First-principles data

low-density a-InGaZnO$_4$ (ρ = 5.24 g/cm³), O atom (neighbours Ga at 1.88 Å (which has 4 O), In at 1.99 Å (4 O), Zn at 2.01 Å (4 O)), pristine, quenched model 3, 1 eV broadening, energies calibrated against the measured ZnO peak
functional: LAK with a full core hole on r2SCAN geometries
remark: such values missed their lab check; a learned potential made the glass
photon energy at which the O K-edge absorption cross section first reaches 0.25 Mb: 530.49 eV
O K-edge XAS centroid (528–548 eV): 538.63 eV
O K-edge XANES peak energy (peak 1 of 3): 530.9 eV
energy of the 2nd of 3 maxima in the oxygen K-edge X-ray absorption spectrum: 535.5 eV
energy of the 3rd of 3 absorption maxima at the oxygen K edge: 543.2 eV